formula  symmetry  method  result
AuK5PoO2  P4/mmm, No. 123  r2SCAN+rVV10  energy above hull 0.0 meV/atom; cohesive energy 3.01 eV/atom; density 3.94 g/cm³; formation energy with spin-orbit coupling -1.141 eV/atom
calcium tantalum oxynitride  I4/mcm, No. 140  DFT (r2SCAN)  mean electron effective mass 0.38 electron masses
VRh4Pt  Cmmm  DFT (r2SCAN)  absorption of a small sphere in water (400 to 700 nm) 6.4 μm²/μm³; absorption of a small sphere in water (700 to 1350 nm) 1.8 μm²/μm³
Ir3Ba2  Cmce, No. 64  DFT (r2SCAN)  elastic constant (C11) 158 GPa; elastic constant (C12) 55.0 GPa; elastic constant (C13) 84.2 GPa; elastic constant (C22) 84.1 GPa; elastic constant (C23) 50.1 GPa; elastic constant (C33) 126 GPa
C11H12OS2  P-1, No. 2  r2SCAN+rVV10  volume 10.1 Å³ per atom
GaCaSi  P-6m2, No. 187  DFT (r2SCAN)  elastic constant (C11) 163 GPa; elastic constant (C12) 60.7 GPa; elastic constant (C13) 19.3 GPa; elastic constant (C33) 89.6 GPa; elastic constant (C44) 39.3 GPa
NaKTeO4  P21/m, No. 11  DFT (r2SCAN)  energy above hull 103 meV/atom; cohesive energy 3.68 eV/atom; density 3.29 g/cm³; formation energy with spin-orbit coupling -1.447 eV/atom
Y4Cu2ZnAl  R-3m  DFT (r2SCAN)  permittivity at 633 nm (ε1) 0.47; permittivity at 633 nm (ε2) 14